* Ga2TeS [Ima2], +1.5% biaxial strain in the (001) plane: GLLB-SC calculated VBM–CBM gap 0.7 eV
* Bi2OTe2 [P4/nmm]: HSE06@PBE calculated VBM–CBM gap 1.1 eV